MnPdP (P-62m), V_Mn× center, 27-atom supercell | HSE06 hybrid DFT | density of states within about 0.4 eV of the Fermi energy: 0.326 states/eV per atom | spin polarisation near the Fermi level: 2.40 % | net μ_spin per cell: 25.41 μ_B | highest spin magnetic moment among all atomic sites: 3.542 μ_B
Pd2In3 (P-3m1), Be_Pd center, substituted fraction x = 1/18 | r2SCAN+D3(BJ)-ATM | density of states within about 0.4 eV of the Fermi energy: 0.243 states/eV per atom
Mo4Co3 (P6/mmm) | r2SCAN meta-GGA | density of states within about 0.4 eV of the Fermi energy: 1.028 states/eV per atom
blue gold (AuIn2), Hg_Au center, substituted fraction x = 1/8 | DFT-LDA | density of states within about 0.4 eV of the Fermi energy: 0.314 states/eV per atom